DFT results

Within r2SCAN with HSE06 band edges, Au on Si's site in α-Si3N4 (P31c) (on the 6c site with 4 N neighbours at a mean 1.74 Å) is found to have a zero phonon line (electron capture at charge -1) of 3.26 eV, a relaxation energy (electron capture at charge -1) of 0.66 eV, a mean phonon energy (electron capture at charge -1) of 89 meV, a classical barrier to nonradiative capture (electron capture at charge -1) of 2.54 eV and an emission width at 300 K (electron capture at charge -1) of 0.59 eV.
Within DD-RSH-CAM, a Sn_C center in diamond (C) (remark: not converged with the cell's size) is found to have a zero phonon line (electron capture at charge +1) of 5.17 eV, a relaxation energy (electron capture at charge +1) of 0.18 eV, a mean phonon energy (electron capture at charge +1) of 149 meV, a lower bound on the Huang Rhys factor (electron capture at charge +1) of 1.2, a classical barrier to nonradiative capture (electron capture at charge +1) of 35.48 eV and an emission peak if radiative (electron capture at charge +1) of 4.99 eV.
A W_i center in o-HfO2 (Pca21) was studied in r2SCAN with HSE06 band edges (remark: a lower state may be missing; an unsure finite-size correction; a charge may not be stable), where its zero phonon line (electron capture at charge +4) equals 3.52 eV, its relaxation energy (electron capture at charge +4) equals 1.00 eV, its mean phonon energy (electron capture at charge +4) equals 75 meV, its lower bound on the Huang Rhys factor (electron capture at charge +4) equals 13.4, its classical barrier to nonradiative capture (electron capture at charge +4) equals 1.58 eV and its emission width at 300 K (electron capture at charge +4) equals 0.68 eV.
Within DD-RSH-CAM, a Si_Ba center in tetragonal BaTiO3 (P4mm) (remark: the perfect host is probably unstable at 0 K) is found to have a zero phonon line (hole capture at charge +1) of 3.61 eV, a relaxation energy (hole capture at charge +1) of 1.60 eV, a mean phonon energy (hole capture at charge +1) of 67 meV, a lower bound on the Huang Rhys factor (hole capture at charge +1) of 24.0, a classical barrier to nonradiative capture (hole capture at charge +1) of 0.63 eV and an emission peak if radiative (hole capture at charge +1) of 2.01 eV.